First-principles data

LiAlC [F-43m] by SCAN -> harmonic average of the effective mass of holes over crystal directions 0.420 m_0
RbCaSbI6 [P312, #149] by r²SCAN+D4 (remark: doubtful) -> harmonic average of the effective mass of holes over crystal directions 4.572 m_0
InGa4P5 [I-4, #82] by r²SCAN+rVV10 -> harmonic average of the effective mass of holes over crystal directions 0.220 m_0
Ag2MgGeS2Se2 [Fmm2, #42] by DFT-HSE06 (remark: doubtful) -> harmonic average of the effective mass of holes over crystal directions 0.452 m_0
RbHgBiBr3Cl3 [P1, #1] by MS-PBEl (remark: doubtful) -> harmonic average of the effective mass of holes over crystal directions 6.546 m_0
Hf2SiGeO8 [C222, #21] by r²SCAN+D3(BJ) (remark: doubtful) -> harmonic average of the effective mass of holes over crystal directions 4.913 m_0
PoSe2 [C2/m] by r²SCAN+D3(BJ) (remark: doubtful) -> harmonic average of the effective mass of holes over crystal directions 0.183 m_0
CdSn4S5 [I4, #79] by DFT-r2SCAN (remark: doubtful: this method may have relaxed the cell to another structure than the given one) -> harmonic average of the effective mass of holes over crystal directions 0.655 m_0, elastic stiffness c11 68.86 GPa, elastic stiffness c12 13.69 GPa, elastic stiffness c13 3.82 GPa, elastic stiffness c33 66.82 GPa
GaInS2 [R3m] by MGGAC -> harmonic average of the effective mass of holes over crystal directions 0.481 m_0
LaAgTe2 [P212121, #19] by HISS -> harmonic average of the effective mass of holes over crystal directions 0.493 m_0
Ca4TeSe3 [R-3m] by DFT (LDA) -> harmonic average of the effective mass of holes over crystal directions 0.403 m_0
Ga2AlNP2 [I-4m2, #119] by MS-PBEl (remark: doubtful: the cell isn't fully relaxed) -> harmonic average of the effective mass of holes over crystal directions 0.295 m_0